r2SCAN+rVV10 on r2SCAN geometries run on HF-modified H:Si₀.₅Ge₀.₅(100)-(2×1) (0.8 added HF/nm², originally one H per dimer atom), recoil ejection of F from the surface, PKA: F with 1 F–Si bond to the surface, depth from topmost atom: 0.76 Å, direction: outward normal, cell: 1.22 nm², temperature: 0 K (remark: not checked against measurements) finished: neutral F removal energy at frozen geometry = 6.02 eV